Q: What does r2SCAN-D4//ωB97X-D3(BJ) give for the reaction of Zn(C$_{2}$H$_{5}$)$_{2}$ with SiH$_{2}$Cl$_{2}$ to form Zn(SiHCl$_{2}$)(C$_{2}$H$_{5}$) and C$_{2}$H$_{6}$ in the gas phase (remark: not checked against measurements)?
A: The 298 K activation enthalpy for the singlet channel measured from the separated-reactant asymptote is 128.2 kJ mol⁻¹.

Q: What does CCSD(T)//ωB97X-D3(BJ) give for the gas-phase dissociative electron attachment e⁻ + SnH2(OH)2 → SnH(OH)2 + H⁻ (remark: not checked against measurements)?
A: The thermochemical reaction threshold ΔE(0 K) is 2.41 eV.

Task: estimate the r2SCAN meta-GGA result for wurtzite Al$_{0.75}$Sc$_{0.25}$N doped with 8.33% La on the cation sites ((0001) film at +1% biaxial strain, one quasi-random Al32Sc12La4N48 cell) (remark: the same calculation in HSE06 missed its lab check).
Answer: theoretical VBM–CBM gap (counting any defect levels) 2.92 eV

Task: estimate the r2SCAN+rVV10 result for SiMe2(NMe2)2 adsorbed on dried amorphous SiO2, with strained, exposed Si and 1.4 free OH per nm² (coverage 0.69 per nm², intact) (remark: this method missed its lab check; one small patch, and a learned potential made the glass; the surface is metastable, as it has a lower form).
Answer: electronic adsorption energy ΔE$_{ads}$, exothermic negative -1.88 eV

Task: estimate the DFT (PBEsol) result for polar orthorhombic (Pca21) HfO2 with V on 12.5% of the cation sites and compensating vacancies on 3.12% of the cation sites (stress-free, one quasi-random Hf27V4O64 cell) (remark: not checked against measurements).
Answer: a-axis lattice parameter 5.273 Å, b lattice parameter 4.974 Å and unit-cell parameter c 5.044 Å

Q: What does rev-vdW-DF2 give for RhCl$_{2}$* dissociation to RhCl* + Cl* on Si-terminated RhSi(011), a MnP-type structure indexed with b < a < c (remark: this method missed its lab check; no saddle was found on the path; the top lies below the separated reactants or products)?
A: The forward barrier on the proposed reaction coordinate, measured from the adsorbed reactant is -0.03 eV.

Q: What does r2SCAN meta-GGA give for an O atom (bonded to 1 In and 3 Zn; 2.87 Å from the defect) at interstitial H (charge -1; as a hydroxyl; nearest metals Zn at 2.4 Å, Zn at 2.4 Å, Zn at 2.6 Å, Zn at 2.8 Å and Zn at 2.9 Å) in amorphous In-Zn oxide (In:Zn = 1:5) (remark: not checked against measurements; a learned potential made the glass; it may ionize in a larger cell; metals trap two of the electrons, and in HSE06 such forms are almost never as stable as charge +1; includes a lasting rearrangement of the glass; without the cell's charged background, about 0.2 eV higher per unit of positive charge; with the core hole its sign may differ)?
A: The initial-state ΔBE(O 1s) vs. the O mean in the defect-free film is 0.24 eV and the initial-state contribution to the O 1s binding energy shift, referenced to the same atom with no defect present is -0.08 eV.

Q: What does r2SCAN meta-GGA give for Ag migration by the vacancy mechanism in MnP-type NiSi (Pnma) (path: the lowest for long-range travel, on Ni's site, paired with a vacancy of Ni) (remark: a rival form or path lies close; not checked against measurements)?
A: The minimum eigenvalue of ΔP$_{ij}$ = P$_{ij}$(saddle) − ⟨P$_{ij}$(ground state)⟩, averaged over orientations, P being the elastic dipole tensor (positive for expansion) is 1.7 eV, the intermediate principal value of the saddle-point elastic dipole tensor relative to the orientation-averaged ground state (positive = expansive) is 5.8 eV and the highest principal value of the activation elastic dipole tensor (saddle point minus orientation-averaged ground state, positive for expansion) is 8.3 eV.

Q: What does ωB97M-V//r2SCAN+rVV10 give for the reaction O-H* + MoO2Cl2 → O-MoO2Cl* + HCl (first ligand exchange) on hydroxylated In$_{2}$O$_{3}$ (bixbyite) (111), 3.4 bridging OH/nm^2 (1.78 nm² cell) (remark: not checked against measurements)?
A: The ΔE$_{rxn}$ from the separated reactants to the separated products is -1.09 eV, the energy of the separated products relative to the separated reactants, at the best site found is -1.28 eV, the reaction energy ΔE, separated reactants → adsorbed products (before desorption) is -1.40 eV and the desorption energy of the gaseous product is 0.31 eV.

Q: What does r2SCAN meta-GGA give for a nickel-on-tin substitution (Ni$_{Sn}$) in tetragonal rutile tin(IV) oxide (neutral)?
A: The Ni off-site displacement Δr is 0.00 Å.

Task: estimate the ωB97M-V/SMD//B3LYP-D4 with no outer waters result for the aqueous conversion of [In(NH3)2(OH)(H2O)3]²⁺ (distorted octahedral, singlet) to [In(NH3)2(OH)(H2O)4]²⁺ (pentagonal bipyramidal, singlet) (balanced by liquid water) (remark: not checked against measurements).
Answer: standard Gibbs energy change (ΔG°, 25 °C) 21.9 kJ mol⁻¹

Task: estimate the transition-state theory on rev-vdW-DF2//r2SCAN+rVV10 result for the reaction Hf(NO3)4 → HfN4O12* (with its ring open) at a full inhibitor layer of acetylacetone (enol) (bound by Hacac → C5H7O2* + ½ H2; 2.7 per nm²), less one molecule per cell, on bare W(110) surface (1.48 nm² cell, gas at 10 Pa) (remark: not checked against measurements; an upper limit; with estimated vibrations).
Answer: log10 of the reactive sticking probability at 250 °C 0.0

Task: estimate the rev-vdW-DF2 result for an ordered monolayer of the thiol C8H18S (R-SH → RS* + ½ H2, R = octyl) on clean TiN(100) surface (3.2 molecules per nm², 2 per cell).
Answer: count of tail torsion angles in the gauche state 0 per cell, mean count of surface attachment bonds 1.5 per molecule and avg. bond length, adsorbate S to substrate Ti 2.54 Å

Q: What does r2SCAN+rVV10 give for the etch step (*N)2SiF2 + CHF3(g) → (*N)SiF3 + *N(CHF2) (CHF3 breaking the Si-N back bond; once the site has reacted with 1 HF) on amorphous Si$_{3}$N$_{4}$ with F and NH surface densities of 4.3 and 4.3 nm⁻², respectively (at the Si that starts bonded to F at 1.58, F at 1.58, N at 1.72 and N at 1.74 Å, whose 1.72 Å bond breaks, 1.16 nm² cell) (remark: its edge-sharing tetrahedra may be unusually reactive; one patch of a glass that a learned potential made; one site of one small amorphous model; the surface is metastable, as it has a lower form)?
A: The length of the newly formed Si–F bond in the product is 1.57 Å and the length of the newly formed N–C bond in the product is 1.42 Å.

Task: estimate the r2SCAN + spin-orbit coupling result for SrPdGa3 (Cmcm) (r2SCAN structure, axes c < a < b).
Answer: Sharvin conductance per unit area through the (111) plane 0.363 ×10¹⁵ S/m²

Q: What does r2SCAN+rVV10 give for La-doped monoclinic ZrO$_{2}$ (P21/c) with La on 6.25% of cation sites and charge-compensating vacancies on 1.56% of O sites (clamped to the polar phase's (001) plane at +1% biaxial strain, in its own lowest orientation, one quasi-random Zr30La2O63 cell)?
A: The ⟨Z*⟩ of La is 4.33 e, the ⟨Z*⟩ of Zr is 5.27 e and the ⟨Z*⟩ of O is -2.65 e.

Q: What does r2SCAN meta-GGA give for wurtzite AlN doped with 8.33% Sc on the cation sites ((0001) film at 0% biaxial strain, one quasi-random Al44Sc4N48 cell, uniform polarization reversal through the layered hexagonal structure) (remark: the same calculation in r2SCAN+rVV10 missed its lab check; real films switch at far lower fields)?
A: The forward-switching intrinsic E$_{c}$, from the steepest gradient of the energy–polarization path is 35.3 MV/cm and the intrinsic E$_{c}$ from the steepest slope of the path (backward) is 35.3 MV/cm.

Task: estimate the rev-vdW-DF2 on r2SCAN+rVV10 geometries result for single Re atom on S-deficient freestanding monolayer 1H-MoS$_{2}$, one S atom removed from the top surface (remark: the same calculation in r2SCAN+rVV10 missed its lab check; a second code binds it more weakly).
Answer: ΔE$_{TS}$ for atom permeation, referenced to the gas-phase atom -1.45 eV

Q: What does r2SCAN+rVV10 give for the TiN/Zn$_{0.67}$Mg$_{0.33}$O/TiN stack in short circuit ((0001)-oriented wurtzite film, N-terminated (111) electrodes) (8 cation planes thick, ordered alloy with zigzag chains of the rarer cation, rock-salt TiN strained to fit the film, abrupt single-domain model) (remark: not checked against measurements; the electrode is strained by up to 6.1%; an electrode reconstructed; a band edge is near the Fermi level in r2SCAN+rVV10, so carriers may spill into the film)?
A: The zero-field OOP polarization of the mid-film geometry (layered-hexagonal ref.) is 84.8 μC/cm² and the electric displacement field at the center of the film is 86.5 μC/cm².

Task: estimate the ωB97X-D3(BJ) result for the oxidative addition (OA) of gaseous HI to gaseous Rh(acac)(CO) giving gaseous RhH(acac)I(CO) (acac: acetylacetonate).
Answer: Hirshfeld charge of Rh in the first reactant 0.26 e, R_I–H (reacting bond in reactant 2) 1.61 Å, Mayer bond order of the reacting I-H bond in the second reactant 0.99 and Hirshfeld charge at the I center of the second reactant -0.06 e

Task: estimate the HSE06 hybrid DFT result for an O atom (bonded to 2 Al at 1.84 to 1.99 Å, 1 Zr at 2.13 Å and 1 Hf at 2.25 Å; at the interface) in a stack of o-phase Hf$_{0.5}$Zr$_{0.5}$O$_{2}$(100) on an amorphous Al$_{2}$O$_{3}$ layer (remark: one small model of the interface; the alloy is an ordered stand-in).
Answer: ground-state IAO charge of O -0.83 e

Q: What does HSE06 hybrid DFT give for rock salt yttrium monoantimonide (Fm$\bar{3}$m) (r2SCAN structure) (remark: without dispersion, so weakly bound layers or chains may lie too far apart)?
A: The Sharvin conductance per unit area through the (001) plane is 0.0846 ×10¹⁵ S/m², the Sharvin conductance per unit area through the (110) plane is 0.0863 ×10¹⁵ S/m² and the Sharvin conductance per unit area through the (111) plane is 0.0879 ×10¹⁵ S/m².

Q: What does DD-RSH-CAM give for Ta on Al's site in zinc-blende AlP (F-43m)?
A: The ZPL for capture of a valence-band hole (initial charge state 0) is 1.39 eV, the lattice relaxation energy for hole capture by the 0 charge state is 0.19 eV, the average phonon energy ⟨ħω⟩ for hole trapping at a defect of charge 0 is 45 meV, the lower bound on the electron–phonon coupling strength (Huang–Rhys S) for hole capture at defect charge 0 is 4.2, the classical barrier ΔE$_{b}$ for non-radiative hole capture in the 0 charge state is 1.90 eV and the photoluminescence peak energy for radiative recombination of a valence-band hole with the defect in charge state 0 is 1.20 eV.

Task: estimate the HISS result for near-interfacial H_i defect in an a-SiO$_{2}$/a-InGaZnO$_{4}$ stack (1.9 Å into the amorphous InGaZnO4 from interface 2, bonded to 1 O at charge +1, bonded to 1 Zn at charge -1, Fermi level at the VBM of amorphous InGaZnO4, against H2 molecules) (remark: one site in one model; not checked against measurements).
Answer: ΔH$_{f}$ (q = +1) -3.68 eV and ΔH$_{f}$ (q = -1) 4.17 eV

Task: estimate the r2SCAN+rVV10 result for Si(100)-(2×1), with one OH and one H on each dimer, and every OH on the same side of the row, after replacing 2.5 OH per nm² by F (1.18 nm² cell).
Answer: mean atoms-in-molecules (AIM) charge by Bader partitioning for added F with Si coordination number 1 -0.88 e and d_F-Si (avg.), added F bound to 1 Si 1.613 Å

Task: estimate the r2SCAN-D4//PBE0-D3(BJ) result for the gas-phase reaction La(NHMe)3 → La(NHMe)2 + NHMe (remark: not checked against measurements).
Answer: BDE_298 339.2 kJ mol⁻¹

Q: What does transition-state theory on optB88-vdW//r2SCAN+rVV10 (no better than guessing on published processes) give for the initial uptake of tricarbonyl(2,3-dimethylbutadiene)ruthenium after the inhibitor pyridine (100 Pa; a full layer wherever it stays) on bare TiN(100) versus amorphous Si3N4 with 4.3 NH2 and 4.3 NH per nm² (precursor at 10 Pa) (remark: r2SCAN+rVV10 missed its lab check on sticking probabilities; first steps on ideal surfaces, not a film's selectivity; one patch of a glass that a learned potential made; the slab has a lower form; this approach missed its lab check on selectivity; uptake on TiN(100) may be too low)?
A: The log10(rate on TiN(100) / rate on Si$_{3}$N$_{4}$) at 150 °C is -57.5, the log10(rate on TiN(100) / rate on Si$_{3}$N$_{4}$) at 250 °C is -47.1 and the log10(rate on TiN(100) / rate on Si$_{3}$N$_{4}$) at 350 °C is -40.0.

Q: What does ωB97X-D3(BJ) give for the BCl$_{3}$ + Si$_{2}$H$_{6}$ → BHCl$_{2}$ + SiH$_{3}$SiH$_{2}$Cl TS (ligand exchange, gas phase) (singlet path)?
A: The magnitude of the imaginary vibrational frequency is 234 cm^-1, the r(B–Si) for the extra bond linking the two reactants is 2.50 Å, the order of the additional boron-silicon bond between the two reacting species from Mayer analysis is 0.17 and the Hirshfeld charge of the first reactant fragment is -0.16 e.

Task: estimate the HSE06 hybrid DFT result for As on O's site in α-Al2O3 (R-3c) (remark: not checked against measurements).
Answer: free-to-bound emission linewidth at 300 K (hole capture in charge state -1) 0.77 eV

Task: estimate the one-shot HSE06 on r2SCAN+rVV10 orbitals and geometries result for a free-standing Hf$_{0.5}$Zr$_{0.5}$O$_{2}$ slab (parent phase: polar orthorhombic Pca21, orientation: (111), cation layers: 5) (polar axis c, Hf and Zr in alternate planes, 1×2 cell, with 3 × (OH⁻ added on the positive face and H⁺ added on the negative face) per 91 Å² cell) (remark: not checked against measurements; sensitive to the arrangement of H).
Answer: ΔIP vs. bare film (bulk VBM reference, mean of both surfaces) -1.11 eV

Q: What does r2SCAN meta-GGA give for a tungsten-on-titanium substitution (W$_{Ti}$) in TiRu (Pm$\bar{3}$m) (rich limits set by the pure elements or spontaneous vacancies, ignoring other compounds) (remark: not checked against measurements)?
A: The heat of solution of bulk tungsten at the Ru-rich limit is 0.27 eV and the heat of solution of bulk tungsten at the Ti-rich limit is 1.97 eV.

Q: What does r2SCAN-D4/SMD//B3LYP-D4 with no outer waters give for the aqueous-phase reaction [HfF(OH)(H$_{2}$O)$_{5}$]²⁺ + HF → [HfF$_{2}$(H$_{2}$O)$_{6}$]²⁺ (remark: not checked against measurements, and ωB97M-V/SMD's mean absolute error on binding constants is 8.1 log units)?
A: The base-10 logarithm of the equilibrium constant at 25 °C is 9.2.